Computed values

With GGA-PBEsol, we obtain for Te<sub>I</sub> in NaH<sub>4</sub>O<sub>2</sub>I (space group P-1) (1-in-6 replacement) a net spin magnetization integrated over the cell of 1 μB and a largest single-site spin moment (m<sub>max</sub>) of 0.351 μB.
Calculations on Va<sub>F</sub> (q = 0) in InMnVF<sub>6</sub> (space group P312) (27-atom supercell) with r2SCAN+rVV10 yield a net spin magnetization integrated over the cell of 22 μB and a largest single-site spin moment (m<sub>max</sub>) of 4.404 μB.